* NH2 adsorbed on bare Rh(111), coverage 1.01 per nm², intact: RPBE (remark: the same calculation in r2SCAN+rVV10 missed its lab check) ΔE$_{ads}$ (negative means binding) -2.42 eV
* SiMeCl3 adsorbed on Si0.5Ge0.5(100)-(2×1), with one H on each dimer atom, coverage 0.82 per nm², intact: r2SCAN+rVV10 (remark: one random arrangement of the alloy) net Bader charge of the adsorbate -0.02 e, VL shift upon adsorption -0.31 eV
* Hf (P6$_{3}$/mmc, No. 194), nitrogen diffusing interstitially: PBEsol on rescaled r2SCAN geometries (remark: the same calculation in r2SCAN missed its lab check on diffusivities) 3D migration energy barrier E$_{m}$ without zero-point correction 2.78 eV, 3D diffusion barrier with r2SCAN zero-point correction 2.77 eV
* an isolated pair of neutral Tc and Lu atoms, lowest electronic state found, relative to the separate atoms: scalar-relativistic PBE0 (remark: not checked against measurements) energy relative to the separated atoms at R = 0.8 Å 587.5 eV, energy relative to the separated atoms at R = 0.9 Å 344.7 eV, energy relative to the separated atoms at R = 1 Å 204.0 eV, energy relative to the separated atoms at R = 1.1 Å 121.9 eV, energy relative to the separated atoms at R = 1.2 Å 73.01 eV, energy relative to the separated atoms at R = 1.3 Å 43.23 eV
* reaction Ru(C2H5)Cp(CO)2* → Ru(C2H4)Cp(CO)2* + H* on Ru(0001) precovered with 3.8 NH per nm², 1.59 nm² cell: harmonic transition-state theory on rev-vdW-DF2 (remark: this method missed its lab check on clean surfaces' barriers; may be too fast, as any rise to the separated fragments isn't counted) decadic logarithm of the forward rate coefficient in s⁻¹ at 200 °C 4.9, decadic logarithm of the forward rate coefficient in s⁻¹ at 300 °C 6.3, decadic logarithm of the forward rate coefficient in s⁻¹ at 400 °C 7.3, log₁₀ of the reaction probability per gas-surface collision at 300 °C, without blocking by the layer 0.0
* Ge(100)-(2×1), with one Br on each dimer atom, etch step (*Ge)2GeBr2 + HF(g) → (*Ge)GeBr2F + *GeH (HF breaking the Ge-Ge back bond; once the site has reacted with 1 Br2), 1.28 nm² cell: r2SCAN+rVV10 (remark: includes the strain of a crowded layer; other bonds change too; the saddle covers only a later part of the step) Ge-F distance at the transition state (a bond that the reaction forms) 2.01 Å, Ge-H distance at the transition state (a bond that the reaction forms) 1.68 Å, fluorine–hydrogen separation in the transition state for the bond that breaks 1.29 angstrom, scissile Ge–Ge bond length in the transition-state geometry 4.69 angstrom, lower bound for the imaginary wavenumber at the transition state 652 cm^-1
* pristine Cu(111), ordered monolayer of the phosphonic acid C8H19O3P (R-PO(OH)2 → RPO3H* + ½ H2, R = octyl), 4.55 molecules per nm², 1 per cell: optB88-vdW on rev-vdW-DF2 geometries (remark: this kind of calculation missed its lab check; such changes were mostly too negative; noisy by about 0.05 eV) ΔΦ -1.08 eV
* β-Si3N4 (P63/m), Ir on Si's site, net spin 1 μB at charge 0 and 2 μB at charge -1: HSE06 (remark: the spin is unsure; such barriers missed their lab check, and real ones can be far lower) electron capture barrier E$_{b}$ (classical, CCD, initial charge state q = 0) 1.97 eV, electron capture barrier from Marcus theory (initial charge state 0) 1.77 eV, E$_{b}$ (Marcus), hole capture, q = -1 1.36 eV
* SnO2 (P42/mnm) with Ta on 2.08% of the Sn sites (5.7×10²⁰ cm⁻³), periodic array of neutral dopants, at the undoped r2SCAN lattice, no spin-orbit coupling: TASK on r2SCAN geometries (remark: not checked against measurements) mean energy of the lowest Ta d level in the conduction band (above the valence band edge) 3.93 eV, bottom of the lowest Ta d level in the conduction band (above the valence band edge) 3.90 eV, top of the lowest Ta d level in the conduction band (above the valence band edge) 4.02 eV, filling of the lowest Ta d level in the conduction band 0.0 %, share on Ta of the lowest Ta d level in the conduction band 61 %
* Al(110) slab, initially bare, with S surface coverage of 17.8 atoms per square nanometre, 0.90 nm² cell: r2SCAN+rVV10 (remark: a rebuilt layer, which a real surface needn't reach; from a provisional projection) average S-Al ICOHP for added S bonded to 3 Al (at least one of them more than 0.6 Å above the S) -4.68 eV, avg. S-Al ICOBI bond order (added S bonded to 3 Al, ≥1 of them over 0.6 Å above it) 0.64
* amorphous indium gallium zinc oxide with an atomic ratio of In:Ga:Zn = 3:1:2, In atom (neighbours O at 2.07, 2.11, 2.12, 2.20 and 2.37 Å; nearest metal Zn at 3.02 Å; 2.43 Å from the defect) at an O vacancy (charge +1; the missing O was bonded to 4 In; nearest metals In at 1.9 Å, In at 2.2 Å, In at 2.3 Å, In at 2.4 Å and Ga at 3.4 Å): r2SCAN (remark: a learned potential made the glass; it may ionize in a larger cell) spin-up minus spin-down s-electron count in the atomic PAW sphere 0.010 electrons, α minus β p-electron population in the atom's PAW sphere 0.005 electrons, d-orbital spin population in the atom's PAW sphere 0.004 electrons
* aqueous oxidation of the Si-Si bond of Si(BH3⁻)(SiH3)(OH)-SiH3 (a cluster model of silicon with boron) by peracetic acid, 3 further explicit waters, etchant at 1 mol/L, one-step oxidation: ωB97M-V/C-PCM//B3LYP-D4 (remark: this method missed its lab check; the change with temperature is unreliable) log10 of the pseudo-first-order Eyring rate constant per bond in s⁻¹ at 80 °C and 1 mol/L etchant -4.7
* amorphous indium gallium zinc oxide with an atomic ratio of In:Ga:Zn = 2:3:1, O atom (bonded to 1 In, 1 Ga and 1 Zn; 2.60 Å from the defect) at interstitial H (charge +1; as a hydroxyl; nearest metals Ga at 2.4 Å, Ga at 2.5 Å, Ga at 2.8 Å, Ga at 2.8 Å and In at 3.2 Å): r2SCAN (remark: such values missed their lab check; a learned potential made the glass) C_Q(¹⁷O) 4.30 MHz, electric-field-gradient (EFG) asymmetry η 0.41
* neutral complex [HfCl(OH)$_{3}$(H$_{2}$O)$_{2}$] in water, distorted octahedral, singlet: ωB97M-V/SMD//B3LYP-D4 with no outer waters HOMO energy level (E$_{HOMO}$) -10.347 eV, energy of the lowest unoccupied molecular orbital (which may be diffuse) 0.560 eV, continuum solvation free energy ΔG$_{solv}$ -182.9 kJ mol⁻¹, molecular dipole moment 14.76 D
* low-density a-InGaZnO$_{4}$ model with ρ = 5.53 g·cm⁻³, H atom (of a hydroxyl; nearest O at 0.981 and 1.88 Å; its O has In at 2.08 Å (which has 4 O), In at 2.15 Å (5 O)) at an O vacancy holding two H (charge +2; as one H on metal and a hydroxyl; the missing O was bonded to 4 In; nearest metals In at 2.3 Å, In at 2.3 Å, In at 2.3 Å, In at 2.6 Å and Ga at 3.6 Å): r2SCAN (remark: such values missed their lab check, which had only other elements; a learned potential made the glass) ²H quadrupole coupling C_Q (eQV_zz/h) 0.247 MHz, electric-field-gradient (EFG) asymmetry η 0.06
* a-SiBCN (8 at.% H, Si$_{28}$B$_{24}$N$_{54}$C$_{8}$H$_{10}$ supercell), reaction Si-N + HF → Si-F + H-N of one molecule with one Si-N bond, at one 1.83 Å bond picked for a low product, with the attacked Si bonded to 3 N and 1 C, and the leaving N to 1 B and 2 Si at angles of 97° and 127° to the bond: transition-state theory on r2SCAN+rVV10 (remark: not checked against measurements; the glass is a bond-switching model; this glass's gap and easiest reactions may be those of defects; may be several orders of magnitude too high; no tunnelling or back reaction) intrinsic rate constant at 25 °C with the molecule in place at the bond (log10 of the value in s⁻¹) 6.3, log₁₀ of the pseudo-first-order rate constant per bond in s⁻¹, in equilibrium with gas at 1 bar and 25 °C 4.9